{"compound": "CdSiAsP", "space_group": "I212121", "system": "neutral missing phosphorus atom, 32 atoms per supercell", "method": "r2SCAN", "mean radial displacement of the defect's first coordination shell (positive outward) [Å]": -0.310, "largest host-atom relaxation distance [Å]": 0.644}
{"compound": "Mg6VFeO8", "space_group": "P4/mmm", "method": "r2SCAN", "unit-cell edge length a [Å]": 4.220, "unit-cell parameter c [Å]": 8.549}
{"compound": "TaNb2Ge2", "space_group": "P4/mbm", "system": "(101) slab, 9.4-Å-thick slab", "method": "r²SCAN+SOC", "mean density of states in a window of roughly ±0.2 eV centred on EF [states/eV per atom]": 0.517}
{"compound": "Zn2SnO4", "space_group": "Cmmm", "system": "phosphorus at the oxygen position (3-fold site), 1 of 16 replaced", "method": "BEEF-vdW", "remark": "doubtful: it includes the strain energy of another functional's geometry", "substitution energy E_sub [eV]": 4.00}
{"compound": "Ta3WSe8", "space_group": "Cm", "method": "rMGGAC", "mean density of states in a window of roughly ±0.4 eV centred on EF [states/eV per atom]": 0.407}
{"compound": "Mg2PtSn", "space_group": "P4/mmm", "system": "aluminum at the platinum position, 1 of 8 replaced", "method": "PBEsol", "substitution energy E_sub [eV]": 1.63}
{"compound": "Ca5MnP4", "space_group": "Cm", "method": "PBEsol", "remark": "not the ground state", "bulk modulus B0 [GPa]": 50}
{"compound": "Ba8Pd4Te3S", "space_group": "C2/m", "method": "PET-OMAD-S+D3(BJ) (machine-learned potential)", "volume [Å³ per atom]": 34.9}